First-principles data

Q: What does DFT (r2SCAN) give for Ti$_2$MnSi$_2$ (space group C2/m)?
A: The largest atomic moment is 2.20 μB, the magnetisation is 0.00 T, the size of the spin polarisation at Fermi level is 0.0 % and the lead of parallel spins over the best other order is -8 meV per magnetic atom.

In experiments on FeOF (P42/mnm), the ordered moment is 4.8 μB (for Fe, 4.2 K).
Q: What does r2SCAN+U give for FeOF (space group P31m)?
A: The largest atomic moment is 3.89 μB, the magnetisation is 0.60 T and the lead of parallel spins over the best other order is -232.5 meV per magnetic atom.